First-principles data

Q: What does r2SCAN give for Cu substituting for Sn in rock-salt SnSe [Fm-3m] (1 in 16) (remark: doubtful: the cells may differ in a second way, such as a distortion that only some of them made, so their differences needn't come from the stated change)?
A: The lattice parameter a is 6.019 Å, the average distance from the impurity site to the 6 nearest atoms is 2.920 Å and the per-atom volume change ΔV/V_0 is 0.892 %.

Q: What does PBEsol give for SnGe3STe2Se [P1]?
A: The formation energy is -0.21 eV per atom.

Q: What does r2SCAN give for cubic MnRh2Al [#225]?
A: The electronic DOS in a window of about ±0.4 eV centered on the Fermi energy is 0.547 states/eV per atom, the spin polarization ratio near the Fermi energy is 61.15 % and the maximum atom-resolved spin moment is 3.737 μ_B.

Q: What does HSE06 give for the (001) surface plane of orthorhombic Ta6W5Al [#71] (13.6-Å-thick slab)?
A: The electronic DOS in a window of about ±0.2 eV centered on the Fermi energy is 0.569 states/eV per atom.

Task: estimate the PBEsol result for tetragonal AgBiSTe [#129] (remark: without LO-TO splitting).
Answer: highest optical phonon frequency at Γ 291 cm⁻¹

Q: What does BEEF-vdW give for Hg substituting for Al in Al2O3 [Pbcn] (1 in 16) (remark: doubtful: the cell isn't fully relaxed)?
A: The total spin magnetic moment of the cell is 0.999 μ_B and the maximum atom-resolved spin moment is 0.183 μ_B.

Task: estimate the PBEsol result for hexagonal Zr6TeSe5 [#189].
Answer: electronic DOS in a window of about ±0.4 eV centered on the Fermi energy 0.387 states/eV per atom, G_Hill 75.90 GPa, Young's modulus (Voigt–Reuss–Hill average) 189.3 GPa, largest normal-mode wavenumber at the simulation cell's Brillouin-zone center 237.3 cm⁻¹, enthalpy of mixing ΔH_mix from the P63/mmc end members ZrTe and ZrSe 22.98 meV/atom and Hill-averaged Poisson ratio 0.247

Q: What does rVV10 give for H8N2ClF [F-43m]?
A: The orientationally averaged effective hole mass (harmonic average) is 1.775 m0.